r²SCAN with HSE06 band edges predicts that La incorporated on the Y sublattice (La_Y) in YAG (YAG) (Ia-3d) (in the growth that favours it most) (remark: further charges may be stable) has a defect formation enthalpy with the Fermi energy at midgap of 0.65 eV.

HSE06 predicts that the (110) orthorhombic GaHo3O6 surface (Cmc21) (terminated by O over Ho, from the bulk band edges) (remark: 4f levels left out) has a conduction band minimum below the vacuum level of 1.00 eV.